Calculated properties

According to CCSD(T)//ωB97X-D3(BJ), S-atom loss on electron ionization of gaseous MoSCl (products: MoCl⁺ + S + 2 e⁻) (remark: not checked against measurements; some of this molecule's thresholds have a large triples correction) has a thermodynamic threshold energy at 0 K of 12.64 eV. According to HSE06 ΔSCF on r2SCAN+rVV10 geometries, a W atom (bonded to 6 F, and to O of the surface) of intact adsorbed WF6 on amorphous InGaZnO4 with 6.9 OH per nm² (coverage 0.86 per nm²) (remark: its lab check passed, but had no case like this; one small patch, and a learned potential made the glass; the surface is metastable, as it has a lower form; its calibration, in a metal, may not carry over; a bond of the surface opens; less sure, as electrons probably drifted into a level that the hole pulls down; functionals disagree widely; less sure for a transition metal in a compound) has a W 4f7/2 binding energy (referenced to the vacuum level of the adsorbate-free surface, calibrated to one measured line) of 42.55 eV. According to a collision-limit estimate on r2SCAN-D4//PBE0-D3(BJ), the gas-phase reaction BH2Et → BHEt + H (remark: not checked against measurements) has a log10 of the upper-bound first-order rate constant (s⁻¹) in the high-pressure limit at 200 °C of -28.9, a log10 of the upper-bound first-order rate constant (s⁻¹) in the high-pressure limit at 300 °C of -20.9 and a log10 of the upper-bound first-order rate constant (s⁻¹) in the high-pressure limit at 400 °C of -15.3. At the GGA-PBEsol level, a random distribution of vanadium vacancies in trivanadium silicide (Pm-3n, #223) (6.2 defects per 100 lattice sites, i.e. 8% of the V sublattice) shows a minimum interatomic distance r<sub>min</sub> for Si-Si pairs of 3.82 Å, a closest Si···V contact of 2.46 Å and a minimum interatomic distance r<sub>min</sub> for V-V pairs of 2.23 Å. At the rev-vdW-DF2//r2SCAN+rVV10 level, the removal of one surface atom as IrF4(g) on clean Ir(111) surface after uptake of 7.9 F atoms/nm² (in-plane supercell area: 0.76 nm2) (remark: not checked against measurements; an upper bound) shows a lowest removal energy found among the sites, with any ligands supplied by the surface of 4.95 eV. According to ωB97X-D3(BJ), the gas-phase reaction Hf(CH3)2Cp2 + Si(OH)(OSiH3)3 → Hf(OSi(OSiH3)3)(CH3)2Cp + CpH (second reactant: a molecular model of a lone silanol; surface modeled: silica) has an activation entropy at 298 K and 1 bar relative to the separated reactants on the singlet surface of -225.5 J/(mol K) and a vibrational zero-point component of Δ‡H on the singlet PES referenced to the separated reactants of -10.3 kJ/mol. At the RPA+rSE@PBEsol//r2SCAN+rVV10 level, H<sub>2</sub>O/β-Si<sub>3</sub>N<sub>4</sub>(0001) with 6.0 F nm⁻² and 6.0 NH nm⁻² (non-dissociative adsorption, θ = 0.67 nm⁻²) (remark: not checked against measurements) shows an adsorption energy (negative if bound) of -0.41 eV. At the ωB97M-V without VV10//ωB97X-D3(BJ) level, gaseous Mn(CO) (name: carbonylmanganese) (remark: not checked against measurements) shows an average static electronic dipole polarizability of 11.7 Å3. According to r2SCAN-D4//ωB97X-D3(BJ), the dissociation of gaseous HfCl<sub>3</sub>(NH<sub>3</sub>) into HfCl<sub>3</sub> and NH<sub>3</sub> (remark: not checked against measurements) has a bond dissociation energy at 0 K of 1.01 eV. At the r2SCAN+rVV10 level, vacancy-compensated Ca-doped Pca2₁ HfO<sub>2</sub>, Ca on 3.12% of cation sites and vacancies on 1.56% of O sites ((111) layer under equibiaxial strain of +3%, one Hf<sub>31</sub>CaO<sub>63</sub> special quasi-random cell, domain-wall-free switching through Pbcm with oxygen displaced across the cation layers) shows a cell volume per cation at the saddle point of 33.89 Å3 and a calculated energy band gap (at the transition state) of 4.03 eV. According to RPA+rSE@PBEsol//r2SCAN+rVV10, acetic acid adsorbed on amorphous SiO2 with 4.1 Si-CH3 per nm² (non-dissociative adsorption, θ = 0.69 nm⁻²) (remark: not checked against measurements; one small patch, and a learned potential made the glass; at best metastable, as a reacted form is lower in r2SCAN+rVV10) has an adsorption energy (negative if bound) of -0.56 eV. According to HSE06 on r2SCAN geometries, a Zn atom (bonded to 4 O; 3.84 Å from the defect) at an O vacancy holding two H (charge +2; as one H on metal and a hydroxyl; the missing O was bonded to 2 In and 1 Zn; nearest metals Zn at 1.9 Å, In at 2.0 Å, In at 2.3 Å, In at 3.2 Å and In at 3.4 Å) in a-In-Zn-O (cation ratio In:Zn = 1:1) (remark: such values missed their lab check; a learned potential made the glass) has a zinc-67 quadrupolar coupling C_Q of 24.6 MHz. At the r2SCAN + transition-state theory with r2SCAN vibrations level, a native palladium interstitial (Pd<sub>i</sub>) in AlPd (P2<sub>1</sub>3, #198) (remark: this method missed its lab check on diffusion in compounds) shows a lg D of the migrating defect, D in cm² s⁻¹, 300 °C of -8.6. According to LAK, LiPd2Sn (Fm-3m) (remark: not checked against measurements; the lattice has imaginary phonons at 295 K in one or more functionals) has a total Fermi surface area, summed over both spins of 37.0 Å⁻², an average Fermi velocity of 10.0 ×10⁵ m/s and a Fermi-level DOS per atom of 0.363 states/(eV atom). At the r2SCAN+rVV10 level, AlBr<sub>3</sub> on the bare copper (111) surface (non-dissociative adsorption, θ = 1.14 nm⁻²) shows a shortest Br(adsorbate)-Cu(surface) bond length of 2.70 Å, a shortest Al(adsorbate)-Cu(surface) bond length of 2.44 Å and a largest change in Al-Br bond length on adsorption of 0.329 Å. At the rev-vdW-DF2 level, the (211) surface of RuAl (Pm-3m) (remark: not checked against measurements) shows a surface energy of 2.77 J/m².